Calculated properties

Crystal & Symmetry & Case & Functional & Remark & Result \\
\hline
decomposition of adsorbed CHCHCHCCHCH to adsorbed CHCHCCH and adsorbed C2H2 on the Ru(10-11) surface & - & - & r2SCAN+rVV10//rev-vdW-DF2 & the same calculation in rev-vdW-DF2 missed its lab check & barrier height from the adsorbed reactant to the transition state 0.71 eV \\
CCCC* on mixed Ru/Si-terminated RuSi(110) (CsCl structure) & - & - & rev-vdW-DF2 & the surface itself rearranges & sum of net atomic Bader charges over the adsorbate -2.11 e; adsorption-induced work function change at a coverage of one adsorbate per 0.97 nm² -0.18 eV; highest-frequency harmonic mode of the adsorbate 1783 cm-1 \\
bare Mo(110) & - & MoOF4 adsorbed on a full inhibitor layer of (dimethylamino)trimethylsilane (bound by SiMe3(NMe2) → SiC5H14N* + ½ H2; 2.0 per nm²), 1.54 nm² cell & transition-state theory on optB88-vdW//r2SCAN+rVV10 & not checked against measurements; the inhibitors move aside, over an unknown barrier; with estimated vibrations & E_a(molecular desorption, 400 °C) in the Arrhenius rate law 3.05 eV; log10 of the rate coefficient for molecular desorption in s⁻¹ at 250 °C -12.2; log10 of the rate coefficient for molecular desorption in s⁻¹ at 400 °C -5.6; log10 of the rate coefficient for molecular desorption in s⁻¹ at 550 °C -1.5 \\
alpha-quartz SiO2 & - & missing silicon atom (v_Si), overall spin moment 1 μB when the defect charge is -3, 0 μB when it is -4, metastable arrangement when it is -3 & HISS & an unsure charge correction; such values missed their lab check & effective phonon energy at charge -3, -3/-4 configuration coordinate 42 meV; reorganisation energy λ for q = -4, starting at the q = -3 equilibrium geometry 1.40 eV; Huang–Rhys factor on the q = -4 potential energy surface, starting from the q = -3 structure 25; effective phonon energy at charge -4, -3/-4 configuration coordinate 47 meV; emission linewidth at 0 K for electron capture by the -3 charge state 0.70 eV \\
the gas-phase dissociative electron attachment e⁻ + Ta(OMe)2 → Ta(OMe)⁻ + OCH3 & - & - & r2SCAN-D4//ωB97X-D3(BJ) & not checked against measurements; a ground state's spin is unsure & E_th (thermochemical, 0 K) 5.00 eV \\
rutile TiO2 with 1 Ti replaced by Hf in a supercell of 8 formula units & - & C2/m, stress-free & PBEsol & not checked against measurements & calculated energy band gap 1.99 eV \\
R-stacked bilayer MoS2 sliding from the AbA BcB to the AbA CaC configuration & - & 8 GPa pressure applied perpendicular to the layers, first letter is the lowest site, anion sites in capitals & rev-vdW-DF2 & the same calculation in r2SCAN+rVV10 missed its lab check; sensitive to the choice of valence shells & width of a shear stacking boundary according to the Frenkel-Kontorova model 1.98 nm \\
gas-phase reaction YHCl2 → YCl2 + H & - & - & r2SCAN-D4//PBE0-D3(BJ) & not checked against measurements & enthalpy of bond dissociation at 298 K 286.9 kJ mol⁻¹ \\
NF3 on the 2×1 reconstructed Si(100) surface terminated by one Cl per dimer atom & - & coverage 0.85 per nm², reacted: split into N (on Si) and 3 × F (on Si), 3 F-N bonds opened & RPBE-D3//r2SCAN+rVV10 & not checked against measurements; other products may be lower & reactive adsorption energy from the gas (negative if exothermic) -8.36 eV \\
atomic F adsorbed on Ir(111) precovered with 7.8 F per nm² & - & 1.03 nm² cell & RPBE//rev-vdW-DF2 & the same calculation in rev-vdW-DF2 missed its lab check on clean surfaces & ΔE_ads (negative for stable adsorption) -2.98 eV; change in adsorption energy relative to the clean surface (positive = weaker binding) 0.20 eV \\
δ-TiN & - & - & PBEsol & not checked against measurements & λ 0.666; electron–phonon transport coupling parameter 0.916; logarithmically averaged phonon energy ħω_log 35.9 meV \\
antiparallel bilayer of CdI2-type PbCl2 on InSe midway between AbbA BaC and AbbA CbA stacking & - & stacking sequence read from the bottom up, capital letters denote anions, lattice-matched by strain & optB86b-vdW & not checked against measurements & electrostatic potential offset between vacuum plateaus (top minus bottom) 61.3 mV \\
Ni & Fm-3m & O migration by the interstitial mechanism, path: the lowest for long-range travel & PBEsol & a rival form or path lies close; the same calculation in RPBE missed its lab check & lowest principal value of the elastic dipole difference, saddle point minus orientation-averaged ground state (positive = expansive) -7.9 eV; intermediate principal value of the saddle-point elastic dipole tensor relative to the orientation-averaged ground state (positive = expansive) 3.5 eV; highest principal value of the activation elastic dipole tensor (saddle point minus orientation-averaged ground state, positive for expansion) 3.5 eV \\
bare NiAl(110) & - & O atom (in CO; bonded to C) of reacted Ni(CO)4 (split into C3NiO3 (on Al and Ni) and CO (on Ni)), coverage 1.08 per nm² & PBEsol ΔSCF on r2SCAN+rVV10 geometries & its lab check passed, but had no case like this; other products may be lower & binding energy E_b of the oxygen 1s level with respect to the Fermi energy after calibration to one experimental line 532.43 eV \\
tetragonal Pt2Si & I4/mmm & randomly distributed Pt_Si substitutional defects, 6.1 defects per 100 lattice sites, i.e. 18% of the Si sublattice & PBEsol & even the perfect host changes shape in PBEsol, so it may not keep this structure; a cell changed shape, which a film might not allow & root-mean-square displacement of atoms from their ideal lattice positions 0.20 Å; largest principal strain against the perfect crystal at equal volume (in any cell, uncertain by up to 2 points) 4.8 % \\
the gas-phase protolysis SiCl(CH3)3 + HCl → SiCl2(CH3)2 + CH4 & - & - & PBE0-D3(BJ)//ωB97X-D3(BJ) & - & ΔH_rxn at 298 K -99.1 kJ mol⁻¹ \\